Computed values

According to r2SCAN, NaBaAgSnS4 (I-4) has a static relative permittivity of 11.0.